Calculated properties

BEEF-vdW run on LaRuC2 (space group Amm2), cell parameters taken from LaCoC2 finished: average DOS within approximately ±0.2 eV of the Fermi level = 0.414 states/eV per atom, mean magnitude of the group velocity on the Fermi surface = 4.041 10⁵ m/s, direction-averaged Drude plasma frequency = 3.990 eV, direction-averaged ρλ = 14.48 10⁻¹⁶ Ω m²
optB88-vdW run on NbSn (space group P2_13) finished: average DOS within approximately ±0.2 eV of the Fermi level = 0.570 states/eV per atom
LDA run on Nb4Co3Ir (space group I4/mmm), uniaxial [110] strain of -4.5% finished: average DOS within approximately ±0.2 eV of the Fermi level = 0.917 states/eV per atom, ΔE vs. the undeformed cell = 7.805 meV per atom, σ_uniaxial (tensile > 0) = -3.652 GPa
MS0 run on La2PtNiZn4 (space group Amm2), cell parameters taken from La2PtAuZn4 finished: average DOS within approximately ±0.2 eV of the Fermi level = 0.522 states/eV per atom
r2SCAN+rVV10 run on Rb2CrF4 (space group I4/mmm) finished: average DOS within approximately ±0.2 eV of the Fermi level = 0.115 states/eV per atom, degree of spin polarisation around EF = 100 %, maximum local spin moment = 3.343 μB
PBEsol run on Ti5In (space group P4/mmm) finished: average DOS within approximately ±0.2 eV of the Fermi level = 1.343 states/eV per atom, shear modulus (VRH average) = 39.48 GPa, VRH Young's modulus = 105.9 GPa, elastic tensor component C11 = 137.4 GPa, elastic tensor component C12 = 118.2 GPa, elastic tensor component C13 = 83.62 GPa
PBEsol run on SrRu2S4O2 (space group C2) finished: average DOS within approximately ±0.2 eV of the Fermi level = 0.470 states/eV per atom
LDA (VWN) run on MoAl2 (space group Cmcm) finished: average DOS within approximately ±0.2 eV of the Fermi level = 0.301 states/eV per atom
PBEsol+SOC run on TiNbVW (space group F-43m) finished: average DOS within approximately ±0.2 eV of the Fermi level = 1.682 states/eV per atom, mean magnitude of the group velocity on the Fermi surface = 3.747 10⁵ m/s
r2SCAN run on full-Heusler Co2MnSb finished: average DOS within approximately ±0.2 eV of the Fermi level = 0.195 states/eV per atom, mean magnitude of the group velocity on the Fermi surface = 8.205 10⁵ m/s, degree of spin polarisation around EF = 99.78 %, maximum local spin moment = 3.667 μB
PBEsol run on ordered Si2.5Ge0.5C2 (space group I-4m2) finished: average DOS within approximately ±0.2 eV of the Fermi level = 0.126 states/eV per atom
HSE06 run on HfCu3S4 (space group I-42m) finished: average DOS within approximately ±0.2 eV of the Fermi level = 0.665 states/eV per atom
r2SCAN+SOC run on La2AsTe (space group R-3m), under biaxial strain of +1% in the (11-20) plane finished: average DOS within approximately ±0.2 eV of the Fermi level = 0.446 states/eV per atom, mean magnitude of the group velocity on the Fermi surface = 5.309 10⁵ m/s, ΔE vs. the undeformed cell = 2.272 meV per atom, direction-averaged in-plane stress σip (positive for tension) = 1.132 GPa
LDA run on WRu2Li (space group Fm-3m), cell parameters taken from WRu2Zn finished: average DOS within approximately ±0.2 eV of the Fermi level = 0.743 states/eV per atom, mean magnitude of the group velocity on the Fermi surface = 4.031 10⁵ m/s
HSE06+D3(BJ) run on TiSnTaSe6 (space group P3m1), +1% biaxial strain in the (10-10) plane finished: average DOS within approximately ±0.2 eV of the Fermi level = 0.248 states/eV per atom, ΔE vs. the undeformed cell = 1.379 meV per atom, direction-averaged in-plane stress σip (positive for tension) = 1.016 GPa
LDA (VWN) run on A15 Mo3Sn, under biaxial strain of -3% in the (001) plane finished: average DOS within approximately ±0.2 eV of the Fermi level = 0.594 states/eV per atom